Mg6Ni3Fe2O12 (C2/m)
functional: r2SCAN+U
remark: the magnetic order is undecided
magnetic moment per atom: 0.35 Bohr magnetons per atom

CdAl3Sb5 (P2/c)
functional: r2SCAN+rVV10
magnetic moment per atom: 0.00 Bohr magnetons per atom

Fe3CoAl4 (P4/mmm)
functional: r2SCAN
magnetic moment per atom: 0.00 Bohr magnetons per atom

YCo(BO3)2 (P2/c)
functional: r2SCAN+U
magnetic moment per atom: 0.00 Bohr magnetons per atom

EuTiCr3As5 (P4/nmm)
functional: r2SCAN
remark: the magnetic order is undecided
magnetic moment per atom: 0.00 Bohr magnetons per atom

Fr2AgInBr6 (Fm-3m)
functional: HSEsol
magnetic moment per atom: 0.00 Bohr magnetons per atom

Cu2MgSiTe4 (I-42m)
functional: r2SCAN+rVV10
magnetic moment per atom: 0.00 Bohr magnetons per atom

Hf3Nb5S4 (C2/m)
functional: r2SCAN
magnetic moment per atom: 0.00 Bohr magnetons per atom

beta-Be3N2
functional: r2SCAN+rVV10
magnetic moment per atom: 0.00 Bohr magnetons per atom

TiW2Ni (P4/nmm)
functional: r2SCAN
magnetic moment per atom: 0.00 Bohr magnetons per atom

Na2LiMnH6 (Fm-3m)
functional: r2SCAN
magnetic moment per atom: 0.00 Bohr magnetons per atom

W4MnSi3 (I4/mcm)
functional: r2SCAN
magnetic moment per atom: 0.00 Bohr magnetons per atom

FeHfNS2 (R-3m)
functional: r2SCAN+rVV10
magnetic moment per atom: 0.00 Bohr magnetons per atom

La2ZnNiS6 (Pc)
functional: r2SCAN+rVV10
magnetic moment per atom: 0.05 Bohr magnetons per atom

Er2TiS5 (I4/mmm)
functional: r2SCAN+rVV10
remark: 4f moments left out
magnetic moment per atom: 0.00 Bohr magnetons per atom

Sr3Ca5Mn8O24 (Pmc21)
functional: r2SCAN
magnetic moment per atom: 0.00 Bohr magnetons per atom

Cr3Ni3C (Fd-3m)
functional: r2SCAN
magnetic moment per atom: 0.00 Bohr magnetons per atom

CoHf2O5 (P63/mmc)
functional: r2SCAN+U
magnetic moment per atom: 0.00 Bohr magnetons per atom

NbPSe (Immm)
functional: r2SCAN
magnetic moment per atom: 0.00 Bohr magnetons per atom

GaGeO4(CO2) (Pmmn)
functional: r2SCAN+rVV10
remark: the magnetic order is undecided
magnetic moment per atom: 0.11 Bohr magnetons per atom

bixbyite-type Bi2O3
functional: r2SCAN+rVV10
magnetic moment per atom: 0.00 Bohr magnetons per atom

CuTaO3 (C2/m)
functional: r2SCAN
magnetic moment per atom: 0.00 Bohr magnetons per atom

WB2 (Pnma)
functional: r2SCAN
magnetic moment per atom: 0.00 Bohr magnetons per atom

Fe6Al2C (I4/mmm)
functional: r2SCAN
magnetic moment per atom: 1.50 Bohr magnetons per atom